First-principles data

Calculations on a Ga atom (bonded to 4 O; 3.55 Å from the defect) at an O vacancy holding two H (charge 0; as two H on metals; the missing O was bonded to 1 In and 2 Ga; nearest metals Ga at 2.0 Å, Ga at 2.0 Å, In at 2.4 Å, Zn at 2.9 Å and Zn at 3.0 Å) in amorphous form of InGaZnO₄ with LAK on r2SCAN geometries (remark: such values missed their lab check; a learned potential made the glass) yield a ⁷¹Ga quadrupolar coupling constant C_Q of -5.5 MHz.